Computed values

According to rSCAN, La2Si3 (Imm2) has an average DOS within approximately ±0.2 eV of the Fermi level of 0.338 states/eV per atom. At the DFT (r2SCAN) level, InAlAsSb (Pmm2) (-2.4% equibiaxial strain in (100)) shows a volume of 28 Å3/atom.